Calculated properties

DFT-r2SCAN gives rhombohedral Ba2Pd7 (0001) (#166) a vacuum work function of 2.28 eV. DFT-r2SCAN predicts that tetragonal YPd2Si2 (102) (#139) has a surface formation energy of 1.52 J/m².